{"compound": "bare AlN(10-10)", "system": "ordered monolayer of the thiol C6HF5S (R-SH → RS* + H*, R = pentafluorophenyl, H* on a surface anion), 4.32 molecules per nm², 2 per cell", "method": "rev-vdW-DF2", "remark": "this kind of calculation missed its lab check", "film thickness from the topmost atom of the uncoated substrate to the topmost atom of the monolayer, ignoring hydrogen [Å]": 7.4}
{"compound": "WO3(001) (monoclinic, clean surface)", "system": "ordered monolayer of the phosphonic acid C6H6F9O3P (R-PO(OH)2 → RPO3H* + H*, R = 1H,1H,2H,2H-perfluorohexyl, H* on a surface anion), 3.69 molecules per square nanometre, with 2 in the computational cell", "method": "rev-vdW-DF2", "remark": "this kind of calculation missed its lab check; protons moved, so the layer isn't quite the equation's product", "film thickness from the topmost atom of the uncoated substrate to the topmost atom of the monolayer, ignoring hydrogen [Å]": 9.3}
{"compound": "clean aluminum (111) surface", "system": "ordered monolayer of the thiol C2H6S (R-SH → RS* + ½ H2, R = ethyl), 4.15 molecules per square nanometre, with 2 in the computational cell", "method": "rev-vdW-DF2", "remark": "this kind of calculation missed its lab check", "film thickness from the topmost atom of the uncoated substrate to the topmost atom of the monolayer, ignoring hydrogen [Å]": 4.3}
{"compound": "bare Ni(111)", "system": "ordered monolayer of the sulfonic acid C4H10O3S (R-SO3H → RSO3* + ½ H2, R = butyl), 4.81 molecules per nm², 1 per cell", "method": "rev-vdW-DF2", "remark": "this kind of calculation missed its lab check", "film thickness from the topmost atom of the uncoated substrate to the topmost atom of the monolayer, ignoring hydrogen [Å]": 7.3}
{"compound": "hydroxylated wurtzite ZnO(0001), with 5.6 bridging OH per nm²", "system": "ordered monolayer of the aminosilane C8H21NSi (O-H* + R-SiMe2(NMe2) → O-SiMe2R* + HNMe2, R = butyl), 2.77 molecules per nm², 1 per cell", "method": "rev-vdW-DF2", "remark": "this kind of calculation missed its lab check; the polar slab has an unscreened field", "film thickness from the topmost atom of the uncoated substrate to the topmost atom of the monolayer, ignoring hydrogen [Å]": 6.1}
{"compound": "adsorbate-free TiN(100)", "system": "ordered monolayer of the alcohol C4H10O (R-OH → RO* + ½ H2, R = butyl), 3.2 molecules per square nanometre, with 2 in the computational cell", "method": "rev-vdW-DF2", "remark": "this kind of calculation missed its lab check", "film thickness from the topmost atom of the uncoated substrate to the topmost atom of the monolayer, ignoring hydrogen [Å]": 3.8}
{"compound": "bare Rh(111)", "system": "ordered monolayer of the phosphonic acid C7H9O3P (R-PO(OH)2 → RPO3H* + ½ H2, R = benzyl), 4.02 molecules per nm², 2 per cell", "method": "rev-vdW-DF2", "remark": "this kind of calculation missed its lab check", "film thickness from the topmost atom of the uncoated substrate to the topmost atom of the monolayer, ignoring hydrogen [Å]": 7.8}
{"compound": "bare TiO2(110) in the rutile structure", "system": "ordered monolayer of the alcohol C4H10O (R-OH → RO* + H*, R = butyl, H* on a surface anion), 2.61 molecules per square nanometre, with 1 in the computational cell", "method": "rev-vdW-DF2", "remark": "this kind of calculation missed its lab check; sensitive to the slab's thickness", "film thickness from the topmost atom of the uncoated substrate to the topmost atom of the monolayer, ignoring hydrogen [Å]": 2.9}